Simulation summary

| Compound | Symmetry | System | Functional | Remark | Result |
|---|---|---|---|---|---|
| silver mercury aluminum selenide AgHg2AlSe4 | I-42m | electrons | r2SCAN + spin-orbit coupling | The undoped crystal's own electrons and holes change the coefficient by 10 μV/K or more up to 10¹⁸ per cm³ at 600 K and up to 10¹⁸ at 900 K, and the second set's often at heavier doping and lower temperature too. Those values hang on the gap, and on giving electrons and holes the same relaxation time. r2SCAN usually makes a gap too narrow. HSE06 gives these bands a gap of 0.93 eV | Seebeck coefficient α for a doping density of 1e+18/cm³ at 900 K -179 μV K⁻¹; Seebeck coefficient α for a doping density of 1e+19/cm³ at 900 K -144 μV K⁻¹ |
| W2CuYBa4O12 | P4/mmm | electrons | HSE06 + spin-orbit coupling | - | Seebeck coefficient α for a doping density of 1e+18/cm³ at 900 K -612 μV K⁻¹; Seebeck coefficient α for a doping density of 1e+19/cm³ at 900 K -417 μV K⁻¹; Seebeck coefficient α for a doping density of 1e+20/cm³ at 900 K -220 μV K⁻¹; Seebeck coefficient α for a doping density of 1e+21/cm³ at 900 K -59 μV K⁻¹ |